Simulation summary

DFT-r2SCAN run on V2GaN in P63/mmc, (10-12) surface finished: surface formation energy = 1.8 J m⁻²
DFT-r2SCAN run on hexagonal Hf4GaN2 (0001) in P6_3/mmc finished: surface formation energy = 2.4 J m⁻²
DFT-r2SCAN run on Mg5Se4S in I-4, (120) surface finished: surface formation energy = 0.6 J m⁻²
DFT-r2SCAN run on Sc3RhC4 in C2/m, (001) surface finished: surface formation energy = 1.8 J m⁻²
DFT-PBEsol run on triclinic Fe13Ge2 (1-21) in P-1 finished: surface formation energy = 2.5 J m⁻²
r²SCAN+rVV10 run on tetragonal Ga2SiTe (110) in I-42d finished: surface formation energy = 0.8 J m⁻²
r²SCAN+rVV10 run on chalcopyrite CdGeAs2 (102) finished: surface formation energy = 0.7 J m⁻²
DFT-r2SCAN run on FeAu3 in P4/mmm, (110) surface finished: surface formation energy = 1.0 J m⁻²
DFT-r2SCAN run on La2Mn3Cu9As7 in P-6, (10-10) surface finished: surface formation energy = 0.9 J m⁻²
DFT-r2SCAN run on orthorhombic YInS3 (111) in Pnma (remark: perhaps lowered by a distortion) finished: surface formation energy = 0.7 J m⁻²
DFT-r2SCAN run on NaCl-type MnN (100) finished: surface formation energy = 1.0 J m⁻²
DFT-r2SCAN run on rhombohedral Co4InGe3 (21-31) in R3 finished: surface formation energy = 1.2 J m⁻²